Simulation summary

## Cu3RhAl4 (Cmmm)
PET-OMat-S (machine-learned potential) results
lowest optical phonon frequency at Γ (imaginary shown as negative): 49.11 1/cm

## Br4CaSn (#12)
LDA results
compression modulus: 21 GPa

## BaPtSb2 (#10)
PBEsol results
heat of formation: -0.79 eV atom⁻¹

## SrMg4Ge3 (P4/mmm)
PET-OMAD-S (machine-learned potential) results
cell volume per atom: 22.3 A^3/atom

## As2Ba4BrI (#166)
AM05 results
remark: doubtful: it includes the strain energy of another functional's geometry
heat of formation: -1.56 eV atom⁻¹

## Mg2O6SrTe (#148), 5 GPa
LDA results
theoretical bandgap energy: 3.37 eV

## MoRu3TaTi (#156)
optB86b-vdW results
heat of formation: -0.24 eV atom⁻¹

## Br4Cl2HfK2 (#12)
r2SCAN results
mean K-site bond distance (CN = 11): 3.647 Å